Calculated properties

1. CsPt4Si4 in I4/m, face: (3 1 0): RPBE (remark: on (310)) DFT-RPBE potential of zero charge (pzc) -1.09 V, Cdl (RPBE) 12.2 μF/cm²